DFT results

GGA-PBEsol predicts that Re_Sc in L12 ScAl3 (space group Pm-3m) (remark: not checked against measurements) has a formation energy change ΔE_form for a -1.5% hydrostatic change in cell volume of -93 meV, a formation energy change ΔE_form for a +1.5% hydrostatic change in cell volume of 91 meV, an E_f(ε) − E_f(0) for biaxial strain ε = -2% in the (001) plane of -242 meV, an E_f(ε) − E_f(0) for biaxial strain ε = +2% in the (001) plane of 145 meV, a formation energy change ΔE_form (uniaxial stress ∥ [100], -1% strain) of -47 meV and a formation energy change ΔE_form (uniaxial stress ∥ [100], +1% strain) of 32 meV.
ωB97X-D3(BJ) gives gaseous Pd(hfac)2⁻ (doublet, anion of: bis(hexafluoroacetylacetonato)palladium) a zero-point energy correction of 3.628 eV.
HSE06 on r2SCAN geometries predicts that a Zn atom (bonded to 3 O; 2.37 Å from the defect) at an O vacancy (charge +2; the missing O was bonded to 1 In and 3 Zn; nearest metals In at 2.2 Å, Zn at 2.3 Å, Zn at 2.4 Å, Zn at 2.5 Å and Ga at 3.6 Å) in a-InGaZnO4 (low density, 5.24 g/cc) (remark: such values missed their lab check; a learned potential made the glass; includes a lasting rearrangement of the glass) has a C_Q(⁶⁷Zn) of 53.3 MHz.
rev-vdW-DF2 gives the reaction Ru(CH2CHCH2)* + H* → Ru* + CH3CHCH2* on Ru(0001) (remark: this method missed its lab check; the saddle is only one stage's, and another may be higher; DFT didn't follow the whole path) a reaction barrier referenced to the separately adsorbed reactants of 1.12 eV.